Simulation summary

reaction dmbd* → CH3C(CH)C(CH2)CH3* + H* on Ru(10-15), dmbd: 2,3-dimethylbutadiene by optB88-vdW//rev-vdW-DF2 (remark: not checked against measurements) -> reaction energy (each species adsorbed separately) 0.36 eV
the reaction HCOOH* → HCOO* + H* on Mo(110) by RPBE//rev-vdW-DF2 (remark: not checked against measurements) -> reaction energy (each species adsorbed separately) -1.06 eV